- zinc-blende SiC, H at an interstitial site (H$_\text{i}$), net spin 1 μB at charge 0 and 0 μB at charge -1, in a metastable form at charge 0: DD-r2SCAN + one-dimensional multiphonon theory with HSE06 coupling (remark: one charge is never the lowest (negative U); from an extrapolated curve; other routes probably dominate; such values missed their lab check badly, and real capture can be far faster) direct multiphonon capture cross-section at 300 K (hole capture at charge -1) 2.7e-21 cm²
- alpha-quartz SiO$_{2}$ (P3$_{2}$21), F–Sn defect pair (F$_\text{O}$–Sn$_\text{Si}$), net spin 1 μB at charge 0 and 0 μB at charge -1, in a metastable form at charge -1: HSE06 + one-dimensional multiphonon theory (remark: it has rearranged away from the named sites; such values missed their lab check badly, and real capture can be far faster) direct multiphonon capture cross-section at 300 K (electron capture at charge 0) 1.5e-20 cm², direct multiphonon capture cross-section at 150 K (electron capture at charge 0) 5.2e-21 cm², direct multiphonon capture cross-section at 450 K (electron capture at charge 0) 4.5e-20 cm², direct multiphonon capture coefficient at 300 K (electron capture at charge 0) 2.5e-13 cm³/s, activation energy of the capture cross-section near 300 K (electron capture at charge 0) 0.06 eV
- monoclinic ZrO$_{2}$, Ga-for-Zr substitution (Ga$_\text{Zr}$), net spin 2 μB at charge +1 and 1 μB at charge 0, in a metastable form at charge 0: HSE06 + one-dimensional multiphonon theory (remark: the same atoms are lower as another defect; the carrier changes its orbital on the way; the host also self-traps holes; from an extrapolated curve; such values missed their lab check badly, and real capture can be far faster) direct multiphonon capture cross-section at 300 K (hole capture at charge 0) 1.9e-15 cm², direct multiphonon capture cross-section at 150 K (hole capture at charge 0) 6.4e-16 cm², direct multiphonon capture cross-section at 450 K (hole capture at charge 0) 3.2e-15 cm², direct multiphonon capture coefficient at 300 K (hole capture at charge 0) 1.2e-08 cm³/s, activation energy of the capture cross-section near 300 K (hole capture at charge 0) 0.04 eV
- β-Ga$_{2}$O$_{3}$ (C2/m), C–vacancy defect pair (C$_\text{O}$–V$_\text{O}$), on the O site with 3 Ga neighbours at a mean 1.91 Å and the O site with 4 Ga neighbours at a mean 2.01 Å, net spin 0 μB at charge +2 and 1 μB at charge +1, in a metastable form at charge +2: HSE06 + one-dimensional multiphonon theory (remark: one charge is never the lowest (negative U); other routes probably dominate; depends on where the coupling is taken; such values missed their lab check badly, and real capture can be far faster) direct multiphonon capture cross-section at 300 K (electron capture at charge +2) 5.6e-22 cm², direct multiphonon capture cross-section at 150 K (electron capture at charge +2) 1.8e-22 cm², direct multiphonon capture cross-section at 450 K (electron capture at charge +2) 2.6e-21 cm², direct multiphonon capture coefficient at 300 K (electron capture at charge +2) 1.3e-14 cm³/s, activation energy of the capture cross-section near 300 K (electron capture at charge +2) 0.08 eV
- α-aluminum oxide (R-3c), bismuth-on-aluminum substitution, N↑ − N↓ equivalent to 0 μB at q = 0 and 1 μB at q = -1: r2SCAN + one-dimensional multiphonon theory with HSE06 coupling (remark: from an extrapolated curve; depends on where the coupling is taken; such values missed their lab check badly, and real capture can be far faster) direct multiphonon capture cross-section at 300 K (electron capture at charge 0) 1.1e-18 cm²
- anatase TiO$_{2}$ (I4$_{1}$/amd), Co-for-Ti substitution (Co$_\text{Ti}$), net spin 1 μB at charge 0 and 2 μB at charge -1, in a metastable form at charge -1: r2SCAN + one-dimensional multiphonon theory with HSE06 coupling (remark: the same atoms are lower as another defect; a lower electronic state was found; the host also self-traps holes; other routes probably dominate; such values missed their lab check badly, and real capture can be far faster) direct multiphonon capture cross-section at 300 K (hole capture at charge -1) 2.8e-17 cm²
- antiferrodistortive SrTiO$_{3}$, Ir-for-Ti substitution (Ir$_\text{Ti}$), net spin 3 μB at charge +2 and 2 μB at charge +1: HISS + one-dimensional multiphonon theory with HSE06 coupling (remark: depends on the cell's size; may include a distortion of the host itself; depends on where the coupling is taken; such values missed their lab check badly, and real capture can be far faster) direct multiphonon capture cross-section at 300 K (hole capture at charge +1) 1.2e-17 cm²
- InGaZnO$_{4}$ (P2/m), Si–F defect pair (Si$_\text{Ga}$–F$_\text{i}$), with its cations ordered, net spin 1 μB at charge +1 and 0 μB at charge 0, in a metastable form at charge 0: HISS + one-dimensional multiphonon theory with HSE06 coupling (remark: the same atoms are lower as another defect; one vibration describes it poorly; other routes probably dominate; such values missed their lab check badly, and real capture can be far faster) direct multiphonon capture cross-section at 300 K (electron capture at charge +1) 4.1e-17 cm²
- monoclinic HfO$_{2}$, C–La defect pair (C$_\text{O}$–La$_\text{Hf}$), on the O site with 4 Hf neighbours at a mean 2.20 Å, net spin 0 μB at charge -1 and 1 μB at charge -2, in a metastable form at charge -1: HSE06 + one-dimensional multiphonon theory (remark: a lower electronic state was found; the host also self-traps holes; other routes probably dominate; depends on where the coupling is taken; such values missed their lab check badly, and real capture can be far faster) direct multiphonon capture cross-section at 300 K (hole capture at charge -2) 4.8e-23 cm², direct multiphonon capture cross-section at 150 K (hole capture at charge -2) 5.5e-24 cm², direct multiphonon capture cross-section at 450 K (hole capture at charge -2) 6.1e-22 cm², direct multiphonon capture coefficient at 300 K (hole capture at charge -2) 3.2e-16 cm³/s, activation energy of the capture cross-section near 300 K (hole capture at charge -2) 0.13 eV
- sinoite (Si$_{2}$N$_{2}$O), Cr-for-Si substitution (Cr$_\text{Si}$), net spin 2 μB at charge 0 and 3 μB at charge -1: HSE06 + one-dimensional multiphonon theory (remark: from an extrapolated curve; such values missed their lab check badly, and real capture can be far faster) direct multiphonon capture cross-section at 300 K (electron capture at charge 0) 1.9e-22 cm², direct multiphonon capture cross-section at 150 K (electron capture at charge 0) 5.4e-23 cm², direct multiphonon capture cross-section at 450 K (electron capture at charge 0) 1.1e-21 cm², direct multiphonon capture coefficient at 300 K (electron capture at charge 0) 3.3e-15 cm³/s, activation energy of the capture cross-section near 300 K (electron capture at charge 0) 0.09 eV
- wurtzite AlN (P63mc), Ti on Al's site, net spin 1 μB at charge 0 and 2 μB at charge -1: r2SCAN + one-dimensional multiphonon theory with HSE06 coupling (remark: such values missed their lab check badly, and real capture can be far faster) direct multiphonon capture cross-section at 300 K (electron capture at charge 0) 1e-16 cm²
- wurtzite BeO, F-for-O substitution (F$_\text{O}$), net spin 1 μB at charge -2 and 0 μB at charge -3, in a metastable form at charge -2: r2SCAN + one-dimensional multiphonon theory with HSE06 coupling (remark: it has rearranged away from the named sites; one charge is never the lowest (negative U); one vibration describes it poorly; the repulsion is overstated; depends on where the coupling is taken; such values missed their lab check badly, and real capture can be far faster) direct multiphonon capture cross-section at 300 K (electron capture at charge -2) 2.6e-24 cm²
- wurtzite GaN (P6$_{3}$mc), Ca–P defect pair (Ca$_\text{Ga}$–P$_\text{N}$), net spin 1 μB at charge +2 and 0 μB at charge +1, in a metastable form at charge +2: DD-r2SCAN + one-dimensional multiphonon theory with HSE06 coupling (remark: it has rearranged away from the named sites; one charge is never the lowest (negative U); such values missed their lab check badly, and real capture can be far faster) direct multiphonon capture cross-section at 300 K (hole capture at charge +1) 8.3e-18 cm²
- cubic Y$_{2}$O$_{3}$ (Ia-3), Fe-for-Y substitution (Fe$_\text{Y}$), on the Y site with 6 O neighbours at a mean 2.28 Å, net spin 5 μB at charge 0 and 4 μB at charge -1: HISS + one-dimensional multiphonon theory with HSE06 coupling (remark: such values missed their lab check badly, and real capture can be far faster) direct multiphonon capture cross-section at 300 K (electron capture at charge 0) 1.6e-19 cm²
- ZB GaAs, C–vacancy defect pair (C$_\text{As}$–V$_\text{As}$), net spin 1 μB at charge +1 and 0 μB at charge 0: r2SCAN + one-dimensional multiphonon theory with HSE06 coupling (remark: one charge is never the lowest (negative U); one vibration describes it poorly; one charge would lose its carrier to a band; other routes probably dominate; such values missed their lab check badly, and real capture can be far faster) direct multiphonon capture cross-section at 300 K (electron capture at charge +1) 1.4e-18 cm²
- rutile GeO2 (P42/mnm), vacancy of O, net spin 1 μB at charge +1 and 0 μB at charge 0: DD-r2SCAN + one-dimensional multiphonon theory with HSE06 coupling (remark: one charge is never the lowest (negative U); from an extrapolated curve; near or past the s-wave limit, so it only shows fast capture; such values missed their lab check badly, and real capture can be far faster) direct multiphonon capture cross-section at 300 K (electron capture at charge +1) 5.5e-13 cm²
- wurtzite ZnO, vanadium-for-Zn substitution, net spin 0 μB at charge +3 and 1 μB at charge +2: HISS + one-dimensional multiphonon theory with HSE06 coupling (remark: from an extrapolated curve; other routes probably dominate; depends on where the coupling is taken; such values missed their lab check badly, and real capture can be far faster) direct multiphonon capture cross-section at 300 K (electron capture at charge +3) 2.3e-21 cm²
- beta-Si$_{3}$N$_{4}$, O–O defect pair (O$_\text{N}$–O$_\text{i}$), on the N site with 3 Si neighbours at a mean 1.74 Å, net spin 1 μB at charge -2 and 0 μB at charge -3: HSE06 + one-dimensional multiphonon theory (remark: one charge is never the lowest (negative U); one vibration describes it poorly; the repulsion is overstated; depends on where the coupling is taken; such values missed their lab check badly, and real capture can be far faster) direct multiphonon capture cross-section at 300 K (electron capture at charge -2) 4.7e-23 cm², direct multiphonon capture cross-section at 450 K (electron capture at charge -2) 3.8e-21 cm², direct multiphonon capture coefficient at 300 K (electron capture at charge -2) 6.4e-16 cm³/s, activation energy of the capture cross-section near 300 K (electron capture at charge -2) 0.32 eV
- C (Fd-3m), substitutional Co atom (Co$_\text{C}$), net spin 2 μB at charge -1 and 3 μB at charge -2: HSE06 + one-dimensional multiphonon theory (remark: other routes probably dominate; such values missed their lab check badly, and real capture can be far faster) direct multiphonon capture cross-section at 300 K (electron capture at charge -1) 3.1e-21 cm², direct multiphonon capture cross-section at 150 K (electron capture at charge -1) 1.6e-22 cm², direct multiphonon capture cross-section at 450 K (electron capture at charge -1) 2e-20 cm², direct multiphonon capture coefficient at 300 K (electron capture at charge -1) 5.1e-14 cm³/s, activation energy of the capture cross-section near 300 K (electron capture at charge -1) 0.12 eV
- hexagonal La2O3 (P-3m1), Ge on La's site, net spin 0 μB at charge -1 and 1 μB at charge -2: HSE06 + one-dimensional multiphonon theory (remark: one charge is never the lowest (negative U); one vibration describes it poorly; from an extrapolated curve; such values missed their lab check badly, and real capture can be far faster) direct multiphonon capture cross-section at 300 K (electron capture at charge -1) 3.8e-23 cm², direct multiphonon capture cross-section at 450 K (electron capture at charge -1) 7.5e-21 cm², direct multiphonon capture coefficient at 300 K (electron capture at charge -1) 4.4e-16 cm³/s, activation energy of the capture cross-section near 300 K (electron capture at charge -1) 0.40 eV
- zinc-blende InP (F-43m), In-on-P antisite defect (In$_\text{P}$), net spin 2 μB at charge 0 and 1 μB at charge -1: DD-r2SCAN + one-dimensional multiphonon theory with HSE06 coupling (remark: from an extrapolated curve; other routes probably dominate; such values missed their lab check badly, and real capture can be far faster) direct multiphonon capture cross-section at 300 K (electron capture at charge 0) 1.5e-19 cm², direct multiphonon capture cross-section at 300 K (hole capture at charge -1) 9e-23 cm²
- zinc-blende CdTe (F-43m), Tc on Cd's site, net spin 4 μB at charge +1 and 5 μB at charge 0: r2SCAN + one-dimensional multiphonon theory with HSE06 coupling (remark: the spin is unsure; from an extrapolated curve; near or past the s-wave limit, so it only shows fast capture; such values missed their lab check badly, and real capture can be far faster) direct multiphonon capture cross-section at 300 K (hole capture at charge 0) 7.4e-14 cm²
- 2H-WSe2 (P63/mmc), vacancy of Se, net spin 0 μB at charge 0 and 1 μB at charge -1: HSE06 + one-dimensional multiphonon theory (remark: from an extrapolated curve; such values missed their lab check badly, and real capture can be far faster) direct multiphonon capture cross-section at 300 K (electron capture at charge 0) 4.9e-16 cm², direct multiphonon capture cross-section at 150 K (electron capture at charge 0) 1.3e-16 cm², direct multiphonon capture cross-section at 450 K (electron capture at charge 0) 7.8e-16 cm², direct multiphonon capture coefficient at 300 K (electron capture at charge 0) 8.7e-09 cm³/s, activation energy of the capture cross-section near 300 K (electron capture at charge 0) 0.04 eV
- zinc-blende GaP, Rh-for-Ga substitution (Rh$_\text{Ga}$), net spin 1 μB at charge +1 and 0 μB at charge 0: HSE06 + one-dimensional multiphonon theory (remark: the spin is unsure; a lower electronic state was found; the carrier changes its orbital on the way; from an extrapolated curve; such values missed their lab check badly, and real capture can be far faster) direct multiphonon capture cross-section at 300 K (hole capture at charge 0) 2.3e-15 cm², direct multiphonon capture cross-section at 150 K (hole capture at charge 0) 9.5e-16 cm², direct multiphonon capture cross-section at 450 K (hole capture at charge 0) 3.1e-15 cm², direct multiphonon capture coefficient at 300 K (hole capture at charge 0) 3.3e-08 cm³/s, activation energy of the capture cross-section near 300 K (hole capture at charge 0) 0.03 eV